{"formula": "a-Si₂N₂O with NH₂, OH and NH surface densities of 1.7, 3.4 and 3.4 nm⁻²", "case": "reaction N-H* + SiHCl3 → N-SiHCl2* + HCl, A = 1.18 nm² per cell", "xc": "HSE06-D3(BJ)//r2SCAN+rVV10", "remark": "r2SCAN+rVV10 missed its lab check on barriers; includes a surface proton's move; its edge-sharing tetrahedra may be unusually reactive; one patch of a glass that a learned potential made; the slab has a lower form", "Ea from the adsorbed state [eV]": 0.57}